Simulation summary

* Li2VAlO4 [Pmmn, No. 59]: HSE06 magnetic moment per atom 0.25 μB per atom
* (10-10) MnBi surface [P6_3/mmc, No. 194], 11.0 Å thick film: PBEsol magnetic moment per atom 1.72 μB per atom
* CoPd [P6_3/mmc, No. 194]: PBEsol magnetic moment per atom 1.12 μB per atom; vs experiment: CoPd (phase not stated): saturation moment per atom 1.16 μB
* (001) β-Co surface, 15.6 Å thick film: revPBE magnetic moment per atom 1.68 μB per atom
* V3MoO6 [R3, No. 146]: r²SCAN+rVV10 (remark: doubtful: the run may have ended in a false, metastable or unconverged electronic or spin state) magnetic moment per atom 0.63 μB per atom
* H2CrO2 [Cmc2_1, No. 36], isolated sheet, thickness 1 layer: LDA+U (remark: not the ground state) magnetic moment per atom 0.80 μB per atom
* ZnCuSi2O6 [Cm, No. 8]: PBE+D3 magnetic moment per atom 0.10 μB per atom
* BiVP2Br2 [Pm], sheet, 1 layer: PBE+D3(BJ) magnetic moment per atom 0.03 μB per atom